Computed values

When Au2AsPS8 in C2 is calculated with r²SCAN, the mean distance from the S site to its first shell of neighbours is 2.132 Å. When ZnAl2GeN4 in I-42m is calculated with BEEF-vdW, the volume is 11.2 Å³/atom. When Ca2Mg2Au4AlGa in C222 is calculated with MS1, the density of states within about 0.4 eV of the Fermi level is 0.440 states/eV per atom and the energy of mixing from CaMgAu2Al and CaMgAu2Ga in the I-4m2 structure is -0.270 meV/atom. We ran HSE06 on Ba2Sb2O7 in Imma and found that its lowest optical phonon at the zone centre (negative if imaginary) is 38.19 cm⁻¹. We ran PBEsol on MgMnAl in Pmmm and found that its density of states within about 0.4 eV of the Fermi level is 0.800 states/eV per atom, its spin polarisation near the Fermi level is -51.62 %, its highest zone-centre vibration of the computed cell is 389.7 cm⁻¹ and its largest spin moment on one atom is 2.489 μB. We ran r²SCAN on BAl2N3 in Cc (-1% biaxial strain in the (100) plane) and found that its static permittivity is 8.9. We ran SevenNet-0 (machine-learned potential) on Ni3Ga2Zn in P-3m1 (remark: without LO-TO splitting) and found that its top optical phonon is 216 cm-1. When SrLa2S2F4 in I4/mmm (+1% biaxial strain in the (001) plane, other dimensions held) is calculated with PBEsol, the calculated band gap is 1.72 eV. We ran vdW-DF2 on K2AuF in R-3m and found that its energy of formation is -1.81 eV/atom. We ran SOGGA11 on CsIrTe2 in P63/mmc and found that its elastic constant C13 is 14.27 GPa, its elastic constant C33 is 41.55 GPa, its elastic constant C44 is 12.88 GPa, its Poisson's ratio (Hill average) is 0.251, its longitudinal speed of sound in a polycrystal is 2.902 km/s and its transverse speed of sound in a polycrystal is 1.672 km/s. When Ba2Ti3O8 in C2/m is calculated with PBEsol, the hole mass (harmonic mean over directions) is 1.909 m_e and the highest zone-centre vibration of the computed cell is 677.8 cm⁻¹. We ran r²SCAN on BeHgS2 in Cm (-0.75% biaxial strain in the (001) plane) and found that its energy relative to the unstrained cell is 0.727 meV/atom and its mean in-plane stress, positive in tension is -0.820 GPa. As measured, unstrained Cs2KCuF6 (Fm-3m) has a = 8.894 Å (diffraction). We ran HSE06 on elpasolite Cs2KCuF6 (-2.4% biaxial strain in the (111) plane) and found that its lattice constant a is 8.956 Å, its density is 4.467 g/cm³, its mean distance to the nearest neighbour is 2.212 Å, its shortest distance from Cs to its first shell of neighbours is 3.134 Å, its longest distance from Cs to its first shell of neighbours is 3.291 Å and its strain normal to the (111) plane is 2.377 %. When Fe2PdPt in I-4m2 is calculated with HSE06, the calculated band gap is 0.00 eV. When SrCa3F8 in Pm-3m is calculated with PBEsol, the volume is 13.9 Å³/atom. We ran vdW-DF-cx on BaSb2Bi in C2/m (remark: doubtful: it includes the strain energy of another functional's geometry) and found that its energy of formation is -0.48 eV/atom. When Ba4Tl3InSb4 in Cm is calculated with PBEsol (remark: without LO-TO splitting), the top optical phonon is 128 cm-1. When Sn2Te5 in C2/m is calculated with evGW0@r2SCAN, the calculated smallest direct gap is 0.994 eV. We ran ωB97X on Ga4NP3 in P-4m2 and found that its calculated smallest direct gap is 5.896 eV. We ran AM05 on HfTiN2S in I4mm (+0.5% biaxial strain in the (001) plane) and found that its volume is 18.2 Å³/atom. We ran HISS on Hf2WIn in P4/mmm and found that its density of states within about 0.2 eV of the Fermi level is 0.349 states/eV per atom, its mean Fermi velocity is 6.010 10⁵ m/s, its shear modulus (Hill average) is 69.06 GPa, its Young's modulus (Hill average) is 178.8 GPa, its elastic constant C11 is 241.7 GPa and its elastic constant C12 is 111.1 GPa. We ran SOGGA on K2RbPS4 in I-42m and found that its energy of formation is -0.93 eV/atom. When Ti2Sn3S7Se3 in P3m1 (+0.75% uniaxial strain along [11-20]) is calculated with PET-OMAD-S+D3(BJ) (machine-learned potential) (remark: doubtful), the lowest optical phonon at the zone centre (negative if imaginary) is 20.53 cm⁻¹. We ran LC-ωPBE on Ba4Ge3O10 in I4/mmm (+1.5% uniaxial strain along [110], other dimensions held) and found that its calculated band gap is 7.43 eV.